DFT results

With r2SCAN meta-GGA, we obtain for Pt3IrCa2Ge4 (P-4m2) a field gradient Vzz (Ir) of -1.69 ×10²¹ V/m² and a field gradient's asymmetry (Ir) of 0.00.

With r2SCAN meta-GGA, we obtain for Pt2YGe (Cmcm) a field gradient Vzz (Pt) of 15.5 ×10²¹ V/m² and a field gradient's asymmetry (Pt) of 0.86.

With r2SCAN meta-GGA, we obtain for Sn2Au2Sr (C2/m) a field gradient Vzz (Au) of 7.75 ×10²¹ V/m² and a field gradient's asymmetry (Au) of 0.99.

With r2SCAN+U, we obtain for YVO3 (P21/c) a field gradient Vzz (Y) of -7.16 ×10²¹ V/m² and a field gradient's asymmetry (Y) of 0.22.

Calculations on AuNb2Hf2 (I4/mmm) with r2SCAN meta-GGA yield a field gradient Vzz (Au) of -22.4 ×10²¹ V/m², a field gradient's asymmetry (Au) of 0.00, a quadrupole coupling size (Au) of 297 MHz and a highest NQR line (Au) of 148 MHz.

Calculations on Sr6AuC2N7 (P21212) with r2SCAN meta-GGA yield a field gradient Vzz (Au) of -69.4 ×10²¹ V/m², a field gradient's asymmetry (Au) of 0.01, a quadrupole coupling size (Au) of 918 MHz, a highest NQR line (Au) of 459 MHz and a field gradient Vzz (C) of -4.43 ×10²¹ V/m².

With r2SCAN meta-GGA, we obtain for AuLa3SiS7 (P63) a field gradient Vzz (Au) of 35.7 ×10²¹ V/m² and a field gradient's asymmetry (Au) of 0.00.

With r2SCAN meta-GGA, we obtain for HgCs3F6 (P21/c) a field gradient Vzz (Hg) of -21.4 ×10²¹ V/m², a field gradient's asymmetry (Hg) of 0.15, a quadrupole coupling size (Hg) of 200 MHz and a highest NQR line (Hg) of 101 MHz.

With r2SCAN meta-GGA, we obtain for AlPt2Y (P63/mmc) a field gradient Vzz (Pt) of -6.43 ×10²¹ V/m² and a field gradient's asymmetry (Pt) of 0.00.

With r2SCAN meta-GGA, we obtain for In5PtPdCa (Imm2) a field gradient Vzz (Pt) of 7.08 ×10²¹ V/m² and a field gradient's asymmetry (Pt) of 0.20.

With r2SCAN meta-GGA, we obtain for Ba3SrPt3 (R-3) a field gradient Vzz (Pt) of -13.9 ×10²¹ V/m² and a field gradient's asymmetry (Pt) of 0.62.

With r2SCAN meta-GGA, we obtain for IrAgSrF6 (P-31c) a field gradient Vzz (Ir) of -6.85 ×10²¹ V/m², a field gradient's asymmetry (Ir) of 0.00, a quadrupole coupling size (Ir) of 135 MHz and a highest NQR line (Ir) of 67.5 MHz.

With r2SCAN meta-GGA, we obtain for Y5IrIn4 (P4/mmm) a field gradient Vzz (Ir) of 6.98 ×10²¹ V/m², a field gradient's asymmetry (Ir) of 0.00, a quadrupole coupling size (Ir) of 138 MHz and a highest NQR line (Ir) of 68.8 MHz.

Calculations on RbAuS (Cmcm) with r2SCAN+rVV10 yield a field gradient Vzz (Au) of -54.9 ×10²¹ V/m² and a field gradient's asymmetry (Au) of 0.07.

With r2SCAN meta-GGA, we obtain for InAu4MgY2 (P4/mmm) a field gradient Vzz (Au) of 1.11 ×10²¹ V/m², a field gradient's asymmetry (Au) of 0.33, a quadrupole coupling size (Au) of 14.7 MHz and a highest NQR line (Au) of 7.48 MHz.

With r2SCAN meta-GGA, we obtain for AuCoZr2 (Amm2) a field gradient Vzz (Au) of 36.3 ×10²¹ V/m² and a field gradient's asymmetry (Au) of 0.09.

Calculations on Al2AuPd9 (P4/mmm) with r2SCAN meta-GGA yield a field gradient Vzz (Au) of 3.61 ×10²¹ V/m², a field gradient's asymmetry (Au) of 0.00, a quadrupole coupling size (Au) of 47.7 MHz and a highest NQR line (Au) of 23.9 MHz.

With r2SCAN meta-GGA, we obtain for Hg3AsS4Br (P63mc) a field gradient Vzz (Hg) of 39.3 ×10²¹ V/m², a field gradient's asymmetry (Hg) of 0.40, a quadrupole coupling size (Hg) of 368 MHz and a highest NQR line (Hg) of 189 MHz.

With r2SCAN+rVV10, we obtain for PtTaTe2 (P21/c) a field gradient Vzz (Pt) of 22.5 ×10²¹ V/m² and a field gradient's asymmetry (Pt) of 0.36.

With r2SCAN meta-GGA, we obtain for Pd4PtZn3 (Pmmm) a field gradient Vzz (Pt) of -3.67 ×10²¹ V/m² and a field gradient's asymmetry (Pt) of 0.92.

With r2SCAN meta-GGA, we obtain for ZnAuLaSr (P4mm) a field gradient Vzz (Au) of -13.5 ×10²¹ V/m², a field gradient's asymmetry (Au) of 0.00, a quadrupole coupling size (Au) of 179 MHz and a highest NQR line (Au) of 89.3 MHz.

Calculations on CaIrInGa (C2/m) with r2SCAN meta-GGA yield a field gradient Vzz (Ir) of -9.20 ×10²¹ V/m² and a field gradient's asymmetry (Ir) of 0.76.

With r2SCAN meta-GGA, we obtain for IrRhBa2 (Amm2) a field gradient Vzz (Ir) of -1.86 ×10²¹ V/m², a field gradient's asymmetry (Ir) of 0.23, a quadrupole coupling size (Ir) of 36.7 MHz and a highest NQR line (Ir) of 18.5 MHz.

With r2SCAN meta-GGA, we obtain for GaPt6Sr2B (R-3m) a field gradient Vzz (Pt) of -21.0 ×10²¹ V/m² and a field gradient's asymmetry (Pt) of 0.03.